First-principles data

r2SCAN gives Cu₇InO₄ [C2/m, #12] a formation energy per atom of -0.5 eV/atom.
rVV10 gives CH₇Ga₃O [P-1, #2] a formation energy per atom of 0.1 eV/atom.